Computed values

## ordered Hf0.5Zr0.5O2 (Cmmm), P incorporated on the Zr sublattice (PZr), with the pure elements as reservoirs
r2SCAN with HSE06 band edges results
remark: not checked against measurements
formation energy for EF in the middle of the band gap: 6.60 eV
ground-state defect charge for EF − EV = Eg/2: 1 e